First-principles data

Calculations on Li2AgB (P-3m1) with r²SCAN yield a density of 3.95 g/cm³ and a states at Fermi level of 0.22 per eV per atom.
Calculations on TlReO4 (P2_13) with r²SCAN yield a density of 6.61 g/cm³, an energy above competing phases of 19 meV/atom and a cohesive energy of 5.14 eV/atom. In the lab, TlReO4 (phase not stated) shows a density of 6.89 g/cm³.